[DFT-PBE] KLuSeTe [Pmm2]: crystal density = 4.100 g/cm3, mean NN distance = 2.890 Å, cell length a = 4.488 Å, lattice constant b = 4.737 Å, c-axis length = 8.012 Å, K-site bond length averaged over the 4 nearest neighbours = 3.342 Å
[PBE+D3(BJ)] monoclinic In1 S1 [C2/m, monoclinic], at 1.5 gigapascals: crystal density = 5.691 g/cm3, mean NN distance = 2.523 Å, d_min(In–any atom) = 2.523 Å; vs measured: In1 S1 (orthorhombic, Pnnm) at ambient pressure: density = 5.2 g/cm³ (298 K)